{"compound": "Co4Al13Si4", "space_group": "F-43m", "method": "DFT (PBE)", "ΔEf [eV atom⁻¹]": -0.2}
{"compound": "Bi2AlRuO6", "space_group": "R3", "method": "DFT (PBE)", "ΔEf [eV atom⁻¹]": -1.5}
{"compound": "MgZn3O4", "space_group": "P4/mmm", "method": "MACE-MPA-0 (machine-learned potential)", "ΔEf [eV atom⁻¹]": -1.8}
{"compound": "BaIn4Sn3", "space_group": "P4/mmm", "method": "DFT (PBE)", "ΔEf [eV atom⁻¹]": -0.2}